When tetragonal silver copper phosphide AgCu5P (P4/mmm, #123) ((100) biaxial strain, ε = +1.2%) is calculated with MACE-MPA-0 (machine-learned potential), the total energy per atom referenced to zero strain is 1.390 meV/atom and the mean in-plane stress σ∥ (positive = tensile) is 1.296 GPa.